Calculated properties

Formula, Symmetry, Case, Method, Remark, Result
Cu2P7, C2/m, "Cu and P on each other's sites, charge: 0", r2SCAN meta-GGA, "ends as another defect, in which an exchanged atom lies far from the site that it was given", formation energy of a close antisite pair 2.54 eV
CuAu-type InGaP2, -, Mg_Ga, r2SCAN with HSE06 band edges, -, (−1/0) thermodynamic transition level above the valence band edge 0.04 eV; (−1/0) thermodynamic transition level below the conduction band edge 1.71 eV
LaCuSn(0001), "P63/mmc, No. 194", "terminated by half a layer of La, with CuSn beneath", r2SCAN meta-GGA, -, direction-averaged surface stress (tensile positive) 0.2 N/m
SrLa2O4, Fd-3m, interstitial Sr, r2SCAN with HSE06 band edges, further charges may be stable, unpaired-electron count n_unp at a net charge of +2 0.00; unpaired-electron count n_unp at a net charge of +1 1
C12H12Cl4Cu2N6(11-1), "C2/c, No. 15", "terminated by H (out of 3 H), with 2 H (out of 3 H) and 2 H beneath, from the bulk band edges", HSE06 hybrid DFT, -, ionization potential (IP) 6.3 eV
AgInS2, Pna21, "Sn on In's site, in the growth that favours it most", r2SCAN with HSE06 band edges, -, charge-state +1 formation energy (EF at the VB maximum) -0.69 eV; charge-state -1 formation energy (EF at the VB maximum) 2.28 eV
Bi3ScO6, "R-3, No. 148", "Bi_Sc, site 3a at 0 0 0", r2SCAN with HSE06 band edges, further charges may be stable, "PL FWHM (300 K, electron capture, initial charge +2) 0.66 eV"
θ-aluminum(III) oxide, -, "Au_i migration, singly positive", r2SCAN meta-GGA, -, energy barrier for migration along [0 1 0] 0.40 eV; upper bound to the energy barrier for 2D migration in the (2 0 -1) plane 2.54 eV; upper bound for the barrier height of long-range 3-D migration 3.12 eV
KNdS2, "R-3m, No. 166", Pm_Nd, r2SCAN+rVV10 with HSE06 band edges, 4f levels left out, (0/+1) thermodynamic transition level above the valence band edge 0.04 eV; (0/+1) thermodynamic transition level below the conduction band edge 3.09 eV
magnesium carbodiimide (MgCN2), "R-3m, No. 166", Si_N, r2SCAN with HSE06 band edges, further charges may be stable, "PL FWHM (300 K, electron capture, initial charge 0) 0.64 eV"
Mg2CdZnSe4, "I-42m, No. 121", Li_Mg, r2SCAN+rVV10 with HSE06 band edges, further charges may be stable, "zero-phonon line for electron capture in charge state 0 2.05 eV; structural relaxation energy after a defect of charge 0 captures an electron 0.51 eV; ⟨ħω⟩ (e⁻ capture, initial q = 0) 25 meV; S (Huang–Rhys, lower bound) for e⁻ capture at q = 0 20.1; classical electron capture barrier for charge state 0 1.15 eV; luminescence peak if a centre of charge 0 captures an electron radiatively 1.53 eV"
Y2ZnS4, Pnma, V on Zn's site, HSE06 hybrid DFT, -, (+1/+2) thermodynamic transition level above the valence band edge 0.37 eV; (+1/+2) thermodynamic transition level below the conduction band edge 3.01 eV; (0/+1) thermodynamic transition level above the valence band edge 1.88 eV; (0/+1) thermodynamic transition level below the conduction band edge 1.50 eV; (−1/0) thermodynamic transition level above the valence band edge 3.26 eV; (−1/0) thermodynamic transition level below the conduction band edge 0.13 eV